Simulation summary

* CaLaMg in I4mm: DFT (r2SCAN) volume 34.5 Å³/atom
* Sr2MgHg3 in Cm: hybrid DFT (HSE06) volume 29.2 Å³/atom
* CoSi₄O₁₀ in P4/ncc: BEEF-vdW volume 13.8 Å³/atom
* ZrTiVN₃ in P3̄m1, ordered P3̄m1 structure with 0% unlike-atom pairs: DFT (PBEsol) volume 9.9 Å³/atom
* CmS₂ in P2₁/m, ε_[001] = -0.8%, uniaxial: PBEsol+D4 volume 18.8 Å³/atom
* LaCo2B2 in I4/mmm, -1.5% uniaxial strain along [001]: DFT (PBEsol) volume 12.7 Å³/atom
* NbMoAl6 in P4/mmm: HSEsol volume 15.0 Å³/atom
* Ti₄CoNi₃Ge₄ in I4̄2m: PET-OMat-S (machine-learned potential) volume 14.2 Å³/atom
* Cu2SiSe3 in Cc, +3% biaxial strain in the (100) plane: DFT (r2SCAN) volume 21.5 Å³/atom
* In₄Ga₂Te₃Se₃ in P3m1, -2.4% isotropic strain within the (0001) plane: HSE06+D3 volume 30.4 Å³/atom
* TaPdCuIn in F-43m: DFT (r2SCAN) volume 16.1 Å³/atom
* Sc₂Se₂Te in Immm, +1% isotropic strain within the (001) plane: DFT (LDA) volume 25.4 Å³/atom
* Ir4CuNi3 in P-1: MACE-MPA-0 (machine-learned potential) volume 13.0 Å³/atom
* YAu4Ag2 in I4/mmm, -1% biaxial strain in the (001) plane: PET-MAD-S 1.6 (machine-learned potential) volume 19.3 Å³/atom
* Y₃Rh₂ZnIn₃ in P6̄2m: PET-OMAD-S (machine-learned potential) volume 20.8 Å³/atom
* SbAl₄PAs₄ in Imm2, at 2 GPa: DFT (PBEsol) volume 23.4 Å³/atom